O-vacancy defect near the interface of an amorphous Hf0.5Zr0.5O2 film on amorphous SiO2, 5.6 Å into the amorphous Hf0.5Zr0.5O2 from interface 1, at a site bonded to 3 Zr by TASK (remark: one site in one model; not converged with the cell's size; a lower structure may be missing; the same calculation in HSE06 missed its lab check) => (+2/+1) charge transition level above the VBM of amorphous Hf0.5Zr0.5O2 3.68 eV